Crystal & Space group & Theory & Fermi-level density of states [per eV per atom] \\
\hline
ScNi4Cu8 & I4/mmm, no. 139 & r2SCAN & 0.48 \\